First-principles data

Ba3Cr2S6 (space group R-3c), temperature: 300 | HSE (remark: without scattering by spins) | lattice thermal conductivity in its best direction at 300 K by the Boltzmann equation in HSE06 2.93 W/(m K) | mean lattice thermal conductivity with one isotope of each element at 300 K by the Boltzmann equation in HSE06 2.08 W/(m K) | lattice thermal conductivity along a at 300 K by the Boltzmann equation in HSE06 1.64 W/(m K) | lattice thermal conductivity along b at 300 K by the Boltzmann equation in HSE06 1.64 W/(m K) | lattice thermal conductivity along c at 300 K by the Boltzmann equation in HSE06 2.93 W/(m K)
ruthenium tetraboride (RuB4) (space group Pmmn) | r²SCAN | computed band gap 0.00 eV